Crystal; System; Functional; Remark; Result
gaseous Ir(Me-amd)(C2H4); name: (N,N'-dimethylacetamidinato)(ethylene)iridium; ωB97M-V//ωB97X-D3(BJ); -; "Ir 5d share of the orbital emptied by vertical ionization 74 %; N 2p share of the orbital emptied by vertical ionization 19 %; root-mean-square radius of the orbital emptied by vertical ionization 1.5 Å"
gaseous Ir(allyl)2; name: bis(allyl)iridium; ωB97M-V//ωB97X-D3(BJ); spin-contaminated; "Ir 5d share of the orbital emptied by vertical ionization 54 %; C 2p share of the orbital emptied by vertical ionization 39 %; root-mean-square radius of the orbital emptied by vertical ionization 1.7 Å"
gaseous IrH(CO)4; name: tetracarbonylhydridoiridium; ωB97M-V//ωB97X-D3(BJ); -; "Ir 5d share of the orbital emptied by vertical ionization 48 %; C 2p share of the orbital emptied by vertical ionization 19 %; O 2p share of the orbital emptied by vertical ionization 15 %; C 2s share of the orbital emptied by vertical ionization 12 %; share of the orbital emptied by vertical ionization that lies outside the free atoms' occupied shells 5 %; root-mean-square radius of the orbital emptied by vertical ionization 1.8 Å"
gaseous Ir(C2H4); name: (ethylene)iridium; ωB97M-V//ωB97X-D3(BJ); -; "Ir 5d share of the orbital emptied by vertical ionization 60 %; Ir 6s share of the orbital emptied by vertical ionization 33 %; C 2p share of the orbital emptied by vertical ionization 6 %; root-mean-square radius of the orbital emptied by vertical ionization 1.4 Å"
gaseous IrCl2Br2; name: dibromodichloroiridium; ωB97M-V//ωB97X-D3(BJ); "a ground state's spin is unsure; spin-contaminated"; "Ir 5d share of the orbital emptied by vertical ionization 47 %; Cl 3p share of the orbital emptied by vertical ionization 32 %; Br 4p share of the orbital emptied by vertical ionization 20 %; root-mean-square radius of the orbital emptied by vertical ionization 2.0 Å"
gaseous IrOBr; name: bromooxoiridium; ωB97M-V//ωB97X-D3(BJ); -; "Ir 5d share of the orbital emptied by vertical ionization 40 %; Ir 6s share of the orbital emptied by vertical ionization 39 %; O 2p share of the orbital emptied by vertical ionization 18 %; root-mean-square radius of the orbital emptied by vertical ionization 1.4 Å"
gaseous Ir(CO)(PMe3); name: carbonyl(trimethylphosphine)iridium; ωB97M-V//ωB97X-D3(BJ); -; "Ir 5d share of the orbital emptied by vertical ionization 50 %; Ir 6s share of the orbital emptied by vertical ionization 45 %; root-mean-square radius of the orbital emptied by vertical ionization 1.5 Å"
gaseous Ir(OMe)3; name: trimethoxoiridium; ωB97M-V//ωB97X-D3(BJ); -; "Ir 5d share of the orbital emptied by vertical ionization 68 %; Ir 6s share of the orbital emptied by vertical ionization 23 %; O 2p share of the orbital emptied by vertical ionization 5 %; root-mean-square radius of the orbital emptied by vertical ionization 1.4 Å"
gaseous Ir(allyl)(CO)3; name: (allyl)tricarbonyliridium; ωB97M-V//ωB97X-D3(BJ); -; "Ir 5d share of the orbital emptied by vertical ionization 45 %; C 2p share of the orbital emptied by vertical ionization 26 %; C 2s share of the orbital emptied by vertical ionization 12 %; O 2p share of the orbital emptied by vertical ionization 8 %; share of the orbital emptied by vertical ionization that lies outside the free atoms' occupied shells 5 %; root-mean-square radius of the orbital emptied by vertical ionization 1.8 Å"
gaseous IrCl(PF3)2; name: chlorobis(trifluorophosphine)iridium; ωB97M-V//ωB97X-D3(BJ); -; "Ir 5d share of the orbital emptied by vertical ionization 77 %; Ir 6s share of the orbital emptied by vertical ionization 18 %; root-mean-square radius of the orbital emptied by vertical ionization 1.3 Å"
gaseous IrCl; name: iridium monochloride; ωB97M-V//ωB97X-D3(BJ); not a one-electron transition, so may not be a spectrum's first strong band; "Ir 5d share of the orbital emptied by vertical ionization 84 %; Cl 3p share of the orbital emptied by vertical ionization 13 %; root-mean-square radius of the orbital emptied by vertical ionization 1.3 Å"
gaseous IrOF2; name: difluorooxoiridium; ωB97M-V//ωB97X-D3(BJ); -; "Ir 5d share of the orbital emptied by vertical ionization 55 %; O 2p share of the orbital emptied by vertical ionization 38 %; F 2p share of the orbital emptied by vertical ionization 6 %; root-mean-square radius of the orbital emptied by vertical ionization 1.3 Å"
gaseous IrOF4; name: tetrafluorooxoiridium; ωB97M-V//ωB97X-D3(BJ); -; "Ir 5d share of the orbital emptied by vertical ionization 44 %; O 2p share of the orbital emptied by vertical ionization 33 %; F 2p share of the orbital emptied by vertical ionization 23 %; root-mean-square radius of the orbital emptied by vertical ionization 1.4 Å"
gaseous IrF2(OH); name: difluoro(hydroxo)iridium; ωB97M-V//ωB97X-D3(BJ); -; "Ir 5d share of the orbital emptied by vertical ionization 73 %; Ir 6s share of the orbital emptied by vertical ionization 18 %; O 2p share of the orbital emptied by vertical ionization 5 %; root-mean-square radius of the orbital emptied by vertical ionization 1.2 Å"
gaseous Ir(OH)2; name: dihydroxoiridium; ωB97M-V//ωB97X-D3(BJ); "a ground state's spin is unsure; spin-contaminated"; "Ir 5d share of the orbital emptied by vertical ionization 54 %; Ir 6s share of the orbital emptied by vertical ionization 41 %; root-mean-square radius of the orbital emptied by vertical ionization 1.4 Å"
gaseous IrO2F; name: fluorodioxoiridium; ωB97M-V//ωB97X-D3(BJ); -; "Ir 5d share of the orbital emptied by vertical ionization 55 %; O 2p share of the orbital emptied by vertical ionization 30 %; F 2p share of the orbital emptied by vertical ionization 14 %; root-mean-square radius of the orbital emptied by vertical ionization 1.4 Å"